DFT results

* Ca$_{2}$Si$_{2}$AsP$_{2}$Cl$_{3}$ [No. 8]: PBE heat of formation -0.82 eV per atom
* SrFeZrTiO$_{6}$ [No. 216]: PBE heat of formation -2.47 eV per atom
* TiMoS$_{5}$ [No. 6]: PBEsol (remark: doubtful: it includes the strain energy of another functional's geometry) heat of formation -0.50 eV per atom
* PdPtBr4 [Pc]: LDA heat of formation -0.59 eV per atom